Calculated properties

At the binary-encounter-Bethe (BEB) theory on G0W0 levels//ωB97X-D3(BJ) level, gaseous HfCl3(OtBu) (name: (tert-butoxo)trichlorohafnium) (remark: not checked against measurements) shows an electron-impact ionisation rate coefficient for Maxwellian electrons at kT = 2 eV of 4e-16 m³/s, an electron-impact ionisation rate coefficient for Maxwellian electrons at kT = 3 eV of 4.2e-15 m³/s, an electron-impact ionisation rate coefficient for Maxwellian electrons at kT = 5 eV of 3.2e-14 m³/s and an electron-impact ionisation rate coefficient for Maxwellian electrons at kT = 10 eV of 1.8e-13 m³/s.
At the HSE06 level, Al on Zr's site next to W on Hf's site in HfZrO4 in Pc (polar orthorhombic phase, Hf and Zr in alternate (001) planes, charge -2, spin 3/2, about C1 symmetry, nucleus: W with 6 O at 2.08 to 2.24 Å, part of the defect and with the most spin) (remark: transition-metal guests' couplings missed their lab check; much of the isotropic part may be the PAW potential's error; the PAW potential made test molecules' isotropic parts too large; the orbital term is left out, and may be large; the isotropic part lacks core polarization; in a test radical the isotropic part was over 25% off the all-electron value) shows a ¹⁸³W hyperfine tensor principal value of smallest magnitude of -139 MHz, a ¹⁸³W hyperfine tensor principal value of intermediate magnitude of -144 MHz and a ¹⁸³W principal hyperfine coupling constant of largest magnitude of -149 MHz.
At the r²SCAN+rVV10 level, the reaction Si-H + HBr → Si-Br + H2 of one molecule with one Si-H bond in a-Si:H (10% H, H12Si108 cell) (at one 1.49 Å bond picked for a low transition state, with the attacked Si bonded to H at 1.49, Si at 2.37, Si at 2.42 and Si at 2.48 Å, and the leaving H to 1 Si, in the product) (remark: a learned potential made the glass) shows a distance of the molecule's bromine atom from the attacked silicon atom of 2.27 Å.
According to optB88-vdW//rev-vdW-DF2, CHOH on Mo(321) with 1.2 preadsorbed C6H6 per nm² (surface cell area 1.67 nm²) (remark: the same calculation in rev-vdW-DF2 missed its lab check on clean surfaces; the clean surface's cell may differ in width) has a coverage-induced change in adsorption energy from the clean surface (positive if weaker) of 0.00 eV.